DFT results

We ran PBE0-D3(BJ) on gaseous GaMe2(SH) and found that its dipole moment μ is 2.02 D, its E_HOMO is -7.31 eV, its computed HOMO-LUMO separation is 6.69 eV, its ZPVE is 212.5 kJ mol⁻¹, its standard-state entropy at 298 K is 374 J/(mol K) and its harmonic wavenumber of the most intense infrared absorption is 784 cm^-1. We ran HSE06 on r2SCAN geometries on an O atom (bonded to 1 Ga and 2 Zn at 1.84 to 1.93 Å) (the higher in coupling of 2 such) in amorphous In-Ga-Zn oxide (In:Ga:Zn = 1:1:2) (defect-free, quenched sample 5) (remark: such values missed their lab check; a learned potential made the glass) and found that its electric quadrupole coupling constant C_Q of the O-17 nucleus is 4.56 MHz. We ran HSE06 on r2SCAN+rVV10 geometries on In-for-Al substitution at the (213̄0) 180° domain wall of wurtzite-structure AlN (IDB*, kink density 1 per 2.5 cells, wall displacement via kink migration, charge 0, wall coverage one defect per 82 Å²) (remark: not checked against measurements) and found that its E_b to the domain wall (positive if attractive) is 0.020 eV and its defect energy offset between the two domains, magnitude is 0.000 eV. When the gas-phase dissociative ionization e⁻ + OiPr → Me2CO + H⁺ + 2 e⁻ (parent molecule: isopropoxyl radical) is calculated with B2GP-PLYP-D3(BJ)//ωB97X-D3(BJ) (remark: not checked against measurements), the minimum energy thermochemically required for the reaction at 0 K is 13.95 eV. When the reaction Ir(MeCp)(chd)* + O* → Ir(cyclo[CH2CHCHCHCHCH])(MeCp)* + OH* on Ir(111) precovered with 7.4 O per nm² (1.61 nm² cell, chd: 1,3-cyclohexadiene) is calculated with harmonic transition-state theory on rev-vdW-DF2 (remark: this method missed its lab check on clean surfaces' barriers; an adsorbed state may be short-lived; the barrier may be too high, as the path starts above the reactants' lowest state; may be too fast, as any rise to the separated fragments isn't counted), the log10 of the forward rate coefficient in s⁻¹ per surface site at 200 °C, for unit coverages of the reactants is 5.3, the log10 of the forward rate coefficient in s⁻¹ per surface site at 300 °C, for unit coverages of the reactants is 6.8 and the log10 of the forward rate coefficient in s⁻¹ per surface site at 400 °C, for unit coverages of the reactants is 7.8. When a free-standing 0.75 nm diameter [111] nanowire of CoSi (P213) (32 atoms per repeat, as Co16Si16) is calculated with RPBE on rescaled r2SCAN geometries (remark: not checked against measurements; partly reconstructed from the ideal cut), the formation energy per atom relative to the parent bulk crystal at 0 K is 0.821 eV per atom and the excess energy normalized by the nominal surface area at 0 K is 2.27 J/m^2. We ran scalar-relativistic r2SCAN on an isolated pair of neutral Rb and Ba atoms (lowest electronic state found, positive if the Ba end is positive) and found that its dipole moment at a separation of 0.35 Å is -3.42 D, its dipole moment at a separation of 0.4 Å is -1.47 D, its dipole moment at a separation of 0.45 Å is -0.70 D, its dipole moment at a separation of 0.5 Å is -1.13 D, its dipole moment at a separation of 0.6 Å is -1.19 D and its dipole moment at a separation of 0.7 Å is 0.47 D. When B on Ga's site in zinc-blende GaAs (F-43m) (neutral, 1e20 defects/cm³) is calculated with PBEsol (partly with r2SCAN force constants) + T-matrix and Boltzmann transport (remark: the same calculation in r2SCAN missed its lab check), the reduction in lattice thermal conductivity at 300 K is 25 % and the Δ(1/κ) at 300 K is 9.4 m K/kW. We ran GGA-PBEsol on rutile TiO2 with 1 Ge for Ti in 8 formula units ((001) film at +2% biaxial strain, space group P1, the ideal rutile cell's axes a ≤ b) (remark: the same calculation in r2SCAN+rVV10 missed its lab check; functionals disagree on whether it's polar; the cell is polar, so this may be a frozen ferroelectric's response; r2SCAN+rVV10 missed a lab check of how strain shifts anatase's soft mode; undoped rutile TiO2 comes out much too soft) and found that its frequency of the soft mode polarized along a is 26 cm^-1, its soft-mode wavenumber along b is 26 cm^-1, its soft-mode frequency along the c axis is 90 cm^-1, its soft-mode share of the a-axis lattice permittivity is 0.70, its relative contribution of the soft mode to the lattice dielectric constant along b is 0.74 and its fraction of the c-axis ionic permittivity due to the soft mode is 0.57. When the gas-phase ion-pair formation e⁻ + GeMe3(Me-amd) → GeMe3⁺ + Me-amd⁻ + e⁻ (Me-amd: N,N'-dimethylacetamidinato) is calculated with B2GP-PLYP-D3(BJ)//ωB97X-D3(BJ) (remark: not checked against measurements), the minimum energy thermochemically required for the reaction at 0 K is 8.03 eV. We ran rev-vdW-DF2 on Ru(101̄1) slab with adsorbed cyclo[C(C(C)(CH₂))CHCHC(CO)CHCH] and found that its nearest surface Ru distance from adsorbate C is 2.03 angstrom, its nearest surface Ru distance from adsorbate O is 2.13 angstrom, its longest carbon-carbon bond length in the adsorbate is 1.48 angstrom and its d(C–O) in the adsorbate is 1.36 angstrom. When interstitial fluorine in low quartz (silica) (charge 0, spin 1/2, about C1 symmetry, nucleus: O with 2 Si at 1.68 to 2.04 Å, with the most spin) is calculated with r2SCAN on HSE06 geometries, the nuclear quadrupole coupling constant of ¹⁷O is -11.8 MHz and the ∫(ρ↑ − ρ↓) dV over the atom's Voronoi cell is 0.763 electrons. When the fragmentation of an isolated HfCl(OH)₂ molecule into HfCl(OH)⁻ and OH upon electron attachment is calculated with PBE0-D3(BJ)//ωB97X-D3(BJ) (remark: not checked against measurements), the minimum energy thermochemically required for the reaction at 0 K is 4.78 eV. When MoBr⁺ formation via neutral loss of CO from MoBr(CO)⁺ in the gas phase is calculated with ωB97M-V//ωB97X-D3(BJ) (remark: not checked against measurements), the 0 K dissociation energy is 1.37 eV. We ran rev-vdW-DF2 on epitaxial Pt strained to the in-plane lattice of Nb(100) (remark: the same calculation in r2SCAN+rVV10 missed its lab check on wetting) and found that its formation energy per atom of monolayer 1 relative to the unstrained bulk metal (negative = wetting) is -1.56 eV, its incremental formation energy per atom of layer 2 vs. unstrained bulk metal is 0.01 eV, its incremental formation energy per atom of layer 3 vs. unstrained bulk metal is 0.31 eV, its change in surface free energy from the first ML at 0 K, with the metal chemical potential set to the bulk metal is -2.30 J/m^2 and its first-monolayer subsurface energy relative to the surface overlayer, per atom (negative if burial is favoured) is 0.87 eV. We ran RPBE//r2SCAN+rVV10 on the reaction Ge-H* + Hf(NMe2)4 → Ge-NMe2* + HfH(NMe2)3 (ligand's swap with surface hydrogen) on H-terminated Ge(100)-(2×1) with one H per dimer atom (1.28 nm² simulation cell) (remark: not checked against measurements; a lower path may exist) and found that its activation energy from the adsorbed state is 1.89 eV, its apparent activation energy (TS relative to the separated reactants) is 2.41 eV, its energy barrier of the reverse surface reaction, from adsorbed products is 0.18 eV and its effective energy barrier including the desorption step (largest climb from any state to any later state) is 2.41 eV.